Computed values

| Crystal | Case | Method | Remark | Energy relative to 0.5 perovskite BaTiO3 + 0.5 perovskite BaZrO3 [meV per formula unit] |
|---|---|---|---|---|
| periodic (110) heterostructure of alternating BaTiO3 and BaZrO3 perovskite layers | 1:1 cation layers per repeat, no external stress | LDA | not checked against measurements | 14.4 |